First-principles data

formula & space group & case & method & remark & result \\
\hline
Rb2KBiO3 & P213 & (111) surface & r²SCAN & may be polar & surface energy per unit area 0.4 J m⁻² \\
Ca₃₃Mn₄SnO₃₈ & R3 & - & r2SCAN+U & - & mass density 3.66 g/cm^3; formation energy ΔEcp relative to the most competing phases 34 meV atom⁻¹ \\
OsC₂O₂I₂ & Pbca & - & the study of doping limits (r2SCAN+rVV10, against HSE06's band edges) & - & p-type Fermi level limit above Ev -1.39 eV \\
ScGaO₃ & Pnma & (112) face & r²SCAN & - & surface energy per unit area 1.4 J m⁻² \\